First-principles data

We ran HSE06 on Sn2O3 (P21/c) and found that its formation energy is -1.51 eV per atom.